DFT results

The etch step F2(g) → F (on a further Si and a further Si) + F (on a further Si), with the surface's Si-Si parted (the first reaction of F2 near the Si-Si back bond of (*Si)SiF3; once the site has reacted with 2 F2; Ge in place of one of the site's Si neighbours) on Si(100)-(2×1) passivated with one F per dimer atom (two per dimer) (in-plane supercell area: 1.18 nm2) was studied in HSE06-D3(BJ)//r2SCAN+rVV10 (remark: r2SCAN+rVV10 missed its lab check on barriers; another bond may react more easily; the saddle may be that of another motion), where its intrinsic barrier from the adsorbed state equals 0.09 eV, its relative energy of the transition state, with the separated reactants as zero equals 0.04 eV and its effective activation energy Ea,eff (largest uphill climb from any state to a later one) equals 0.09 eV.

Within rev-vdW-DF2//r2SCAN+rVV10, the reaction O-H* + SiMe3(OEt) → O-SiMe3* + EtOH (first ligand exchange) on α-cristobalite SiO2(101) with 4.9 single Si-OH groups per nm² (1.63 nm² simulation cell) (remark: r2SCAN+rVV10 missed its lab check on barriers) is found to have a forward reaction barrier from the adsorbed state of 1.27 eV, a ΔE‡ measured from the infinitely separated reactants of 0.45 eV, a reverse barrier from the adsorbed products of 1.67 eV and an energetic span of the reaction path, desorption included (largest rise from any state to a later one) of 1.27 eV.

The etch step (*Ge)(*GeH)(*Si)Si(OH) + HF(g) → (*Ge)(*Si)SiF(OH) + *GeH2 (HF breaking the Si-Ge dimer bond) on Si0.5Ge0.5(100), with OH on each dimer's Si and H on its Ge, on alternate sides of the row (at the Si that starts bonded to O at 1.66, Si at 2.36, Ge at 2.40 and Ge at 2.46 Å, whose 2.46 Å bond breaks, 1.22 nm² cell) was studied in rev-vdW-DF2//r2SCAN+rVV10 (remark: r2SCAN+rVV10 missed its lab check on barriers; one random arrangement of the alloy), where its ΔE‡ relative to the adsorbed reactants equals 1.49 eV, its transition-state energy minus the sum of the isolated reactant energies equals 0.86 eV and its reverse activation energy equals 2.20 eV.

Within HSE06-D3(BJ)//r2SCAN+rVV10, the reaction N-H* + HfCp(NMe2)3 → N-Hf(NMe2)3* + CpH (first ligand exchange) on β-Si3N4(0001) with 6.0 NH2 and 6.0 NH per nm² (1.50 nm² cell) (remark: r2SCAN+rVV10 missed its lab check on barriers; a higher saddle may lie on the way) is found to have a forward reaction barrier from the adsorbed state of 2.06 eV, a ΔE‡ measured from the infinitely separated reactants of 1.21 eV, a reverse barrier from the adsorbed products of 1.47 eV and an energetic span of the reaction path, desorption included (largest rise from any state to a later one) of 2.06 eV.